Simulation summary

## Bi1 La3 O1 P1 [P2_1/m, no. 11]
r2SCAN+rVV10 results
electronic density of states N(EF) with SO coupling: 0.43 per eV per atom

## Sn1 Ti6 Zn1 [P-6m2, no. 187]
r²SCAN results
electronic density of states N(EF) with SO coupling: 0.44 per eV per atom

## Hf1 Pd8 Sn2 [C2/m, no. 12]
r²SCAN results
electronic density of states N(EF) with SO coupling: 0.45 per eV per atom

## As3 C3 V4 W2 [C2/c, no. 15]
r²SCAN results
electronic density of states N(EF) with SO coupling: 0.55 per eV per atom

## Ag1 In1 Te2 [R3m, no. 160]
r2SCAN+rVV10 results
electronic density of states N(EF) with SO coupling: 0.10 per eV per atom

## La3RuBi [Pnma]
r2SCAN+rVV10 results
electronic density of states N(EF) with SO coupling: 0.58 per eV per atom

## B1 Fe1 Ta4 [P4/mcc, no. 124]
r²SCAN results
electronic density of states N(EF) with SO coupling: 0.54 per eV per atom
spin-orbit-corrected cohesive energy E_coh: 7.07 eV per atom

## Co1 Ir1 Ta1 [C2/m, no. 12]
r²SCAN results
electronic density of states N(EF) with SO coupling: 0.47 per eV per atom
spin-orbit-corrected cohesive energy E_coh: 6.64 eV per atom